Simulation summary

Pt3Sn/Ge(110) contact by r²SCAN with HSE06 band edges (remark: this method failed its lab check) -> electron injection barrier 0.58 eV, hole injection barrier 0.07 eV